Task: estimate the r²SCAN result for the (11-20) surface of LaRhGe (P63/mmc) (8.5 Å film).
Answer: surface energy σ 1.24 J m⁻²

Q: What does HSE give for the CrTi$_{2}$Zr$_{2}$N$_{5}$(110) surface (No. 107) (6.6-Å-thick slab) (remark: not the ground state)?
A: The E$_{vac}$ − E$_{F}$ is 2.63 eV.

Task: estimate the PBEsol+DMFT result for SnZn$_{3}$RhLa$_{3}$Ge (No. 174).
Answer: largest persistent d-electron local moment in the paramagnet 0.019 Bohr magnetons, largest instantaneous d-shell magnetic moment 1.145 Bohr magnetons and ratio of the quasiparticle effective mass to the band mass 1.009

Task: estimate the HSE result for a zinc dopant on a copper site in CuAgF$_{6}$ (No. 148) (substitution level 1/4).
Answer: substitutional energy -0.55 eV

Task: estimate the HSEsol result for the CuSc$_{2}$S(110) surface (No. 63) (10.5-Å-thick slab).
Answer: E$_{vac}$ − E$_{F}$ 3.03 eV

Task: estimate the revTPSS result for K$_{2}$AsOF$_{5}$ (No. 107) (remark: doubtful: it includes the strain energy of another functional's geometry).
Answer: formation energy -2.33 eV per atom

Q: What does MACE-MPA-0 (machine-learned potential) give for a neutral hafnium-on-cobalt antisite in CoRh$_{2}$Hf (No. 123) (32-site supercell, all Δμ = 0 relative to the elemental phases)?
A: The formation energy is -1.10 eV.

Task: estimate the PET-OMAD-S (machine-learned potential) result for an iodine dopant on a selenium site (3-fold site) in CuBSe$_{2}$ (No. 12) (substitution level 1/16).
Answer: substitutional energy 0.24 eV